{"formula": "GaN (space group P63mc) doped with 1.2×10²¹ cm⁻³ Mn (2.78% of the Ga sublattice)", "case": "periodic array of neutral dopants, at the undoped r2SCAN lattice, site symmetry 3m, no spin-orbit coupling", "xc": "HSE06 on r2SCAN geometries", "remark": "not checked against measurements", "calculated mean energy of the third-lowest majority-spin impurity band in the gap (above the valence band edge) [eV]": 1.42, "calculated bottom of the third-lowest majority-spin impurity band in the gap (above the valence band edge) [eV]": 1.34, "calculated top of the third-lowest majority-spin impurity band in the gap (above the valence band edge) [eV]": 1.52, "filling of the third-lowest majority-spin impurity band in the gap [%]": 25, "share on Mn of the third-lowest majority-spin impurity band in the gap [%]": 45, "share on Mn's neighbors of the third-lowest majority-spin impurity band in the gap [%]": 34}